Measurements on CaAl2O4 (phase not stated) find a density of 2.981 g/cm³ (298 K, monoclinic). According to DFT-r2SCAN, CaAl2O4 (P21/m) has a D_calc of 3.48 g/cc, a decomposition energy ΔEd (compound minus competing phases) of 12 meV/atom and a cohesive energy per atom of 6.26 eV atom⁻¹.
According to r2SCAN+rVV10, Li2SeCl6 (P42/mnm) has a D_calc of 2.64 g/cc, a decomposition energy ΔEd (compound minus competing phases) of 62 meV/atom and a cohesive energy per atom of 2.71 eV atom⁻¹.
According to r2SCAN+rVV10, KGaTe2 (I4/mcm) has a D_calc of 4.80 g/cc and a cohesive energy per atom of 3.08 eV atom⁻¹.
At the DFT-r2SCAN level, Co4NiCu (P-6) shows an average volume per atom of 10.8 A^3/atom.
At the DFT-HSE06 level, K2PdBi2 (Cmcm) shows a calculated direct gap Eg^dir of 0.87 eV.
According to r2SCAN+rVV10, NaTl4Te2I (I4/mcm) has a D_calc of 7.77 g/cc, a decomposition energy ΔEd (compound minus competing phases) of 5 meV/atom and a cohesive energy per atom of 2.75 eV atom⁻¹.
At the r2SCAN+rVV10 level, Rb3CuCl5 (P-1) shows a D_calc of 3.35 g/cc, a decomposition energy ΔEd (compound minus competing phases) of 69 meV/atom and a cohesive energy per atom of 3.22 eV atom⁻¹.
At the r2SCAN+rVV10 level, Cr2CF2 (P-3m1) shows a magnetic moment per atom of 0.00 μB per atom.
According to r2SCAN+U, LiMn2F6 (Pc) has a largest site-resolved magnetic moment of 4.11 Bohr magnetons, a saturation magnetic polarisation Js of 0.00 T and a ferromagnetic stabilization energy relative to the lowest competing magnetic order of -9.4 meV per magnetic atom.
According to DFT (LDA), Zr2AlN (P63/mmc) (compare: mixture) has a V_LDA of 15.77 A^3/atom and an E_f (LDA) of -1.303 eV atom⁻¹.
Experiment gives Sb2O5 (C2/c) a density of 6.7 g/cm³ and a cohesive energy of 4.2 eV per atom. At the r2SCAN+rVV10 level, Sb2O5 (C2/c) shows a D_calc of 6.73 g/cc, a decomposition energy ΔEd (compound minus competing phases) of -137 meV/atom and a cohesive energy per atom of 4.33 eV atom⁻¹.
According to DFT-HSE06, Cs2Tl4SbF9 (P1) has a calculated bandgap of 3.94 eV.
Measurements on SrHfO3 (cubic perovskite, Pm-3m) find a band gap of 6.1 eV. According to PBE0, SrHfO3 (R-3c) has a calculated bandgap of 6.54 eV.
According to DFT-r2SCAN, K2CuF5 (Pnma) has a ΔHf of -2.46 eV atom⁻¹.
According to r2SCAN+rVV10, RbBi2F7 (C2) has a ΔHf of -2.72 eV atom⁻¹.
At the DFT-r2SCAN level, Fe2GeO5 (I41/amd) shows a D_calc of 4.57 g/cc, a decomposition energy ΔEd (compound minus competing phases) of 110 meV/atom and a cohesive energy per atom of 5.05 eV atom⁻¹.
According to DFT-r2SCAN, Nb2Ir2BeGa2 (P-4m2) has a calculated bandgap of 0.53 eV.
At the r2SCAN+U level, ordered BaHf0.5Zr0.5O3 (Fm-3m) shows a magnetic moment per atom of 0.00 μB per atom.
At the DFT-r2SCAN level, NbRhSi (Pnma) shows a D_calc of 8.47 g/cc, a decomposition energy ΔEd (compound minus competing phases) of -150 meV/atom, a cohesive energy per atom of 6.45 eV atom⁻¹ and a density of states at the Fermi energy of 0.19 per eV per atom.
At the DFT-r2SCAN level, BaTa2N4 (Cmcm) shows a D_calc of 9.88 g/cc and a cohesive energy per atom of 6.47 eV atom⁻¹.
According to a test of r2SCAN's magnetic order (no splitting calculated), Sr2InReO6 (P21/c) has an average altermagnetic splitting ⟨ΔE⟩ from HSE06 of 0.000 eV.
According to PBEsol+DMFT at 600 K, Ba3MnTc2O9 (R-3m) (double counting: following, kelvin: 600) has a proportion of states on the magnetic ions at the poorer edge of the DMFT band gap, defined as 0 if the gap is absent or set by a broad band of 60 %.
According to r2SCAN+rVV10, TlBaSnSbTe5 (Cmc21) has a bulk elastic modulus of 27 GPa.
According to rev-vdW-DF2, InOH (Pmn21) has a D_calc of 4.89 g/cc and a decomposition energy ΔEd (compound minus competing phases) of 123 meV/atom.